Calculated properties

Calculations on BiMg3Al5Te9 (P1) (gap: HSE06, wavelength: 589, thickness: 500) with r2SCAN with spin-orbit coupling, by independent particles and with the shift to HSE06's gap, where absorption reaches 1 per μm yield an E(α = 1 μm⁻¹) with SOC of 2.11 eV.